Calculated properties

| Crystal | Space group | Case | Functional | Remark | Result |
|---|---|---|---|---|---|
| Ta4CoSi | I422, No. 97 | - | HSE06 | - | DOS near E_F (about ±0.4 eV) 0.652 states/eV per atom |
| B4NP2As | Cm, No. 8 | boron-site zinc (next to 3 As and 1 P), sublattice concentration 1/16 | HISS | - | DOS near E_F (about ±0.4 eV) 0.015 states/eV per atom |
| InBi | P4/nmm | P substituting for Bi, 12.5% P | LDA | - | DOS near E_F (about ±0.4 eV) 0.334 states/eV per atom |
| Ga4Al3N7 | Imm2 | - | HSE06 | - | computed VBM–CBM gap 3.91 eV |
| Nb4V3C2N5 | Imm2, No. 44 | niobium-site tantalum (site 3 of 4), 12.5% Ta-doped | PBEsol | - | a 3.031 Å; b lattice parameter 4.302 Å; c-axis lattice parameter 21.18 Å; average distance from the dopant site to its 6 nearest neighbors 2.149 Å; lattice volume change on a per-atom basis 0.000 % |
| Mg2Cd4SeTe5 | Pmm2 | neutral Mg vacancy (site 1 of 2), 24-atom cell, from the pure elements | r2SCAN+rVV10 | - | defect formation enthalpy ΔH_f 4.15 eV |
| Zr4PtCu | I422, No. 97 | - | HSE06 | - | computed VBM–CBM gap 0.00 eV |
| ordered KMgAs0.5Sb0.5 | P4mm, No. 99 | - | HLE17 | doubtful | hole effective mass (harmonic mean over directions) 0.720 m_0 |
| L12-ordered CoPt3 | - | cobalt-site manganese, sublattice concentration 1/8 | PBEsol | - | substitution energy -0.86 eV |
| YInSn | P3m1, No. 156 | (11-20) face, thickness t = 11.4 Å | PBEsol | - | DOS near E_F (about ±0.2 eV) 0.629 states/eV per atom |
| Pd5Se | C2/m | (100) surface, 3.8 Å film | r²SCAN | - | average nearest-neighbor distance ⟨d_NN⟩ 2.599 Å; film thickness measured between the outermost atomic centers 2.474 Å; shortest interatomic distance 2.580 Å |
| TiVC | R3m, No. 160 | - | PET-OMAD-S (machine-learned potential) | - | min. optical phonon freq. at Γ (imag. as negative) 271.8 cm-1 |
| SrAlSiH | - | film, in (11-20) orientation,, slab thickness of about 8 Å | rev-vdW-DF2 | - | computed VBM–CBM gap 0.53 eV |
| In2TeMoO8 | Cmmm, No. 65 | (1 0 0) face, thickness t = 10.1 Å | r²SCAN | - | surface energy 1.54 J/m2 |
| ordered Sr0.8Ca0.2O | I4/m, No. 87 | (1 1 0) face, thickness t = 22.6 Å | r2SCAN+D4 | - | ionization potential (IP) 3.51 eV |
| Ti8In | I4/mmm | (001) surface, 5.9 Å film | HSE06 | doubtful: it includes the strain energy of another functional's geometry | surface energy 1.83 J/m2 |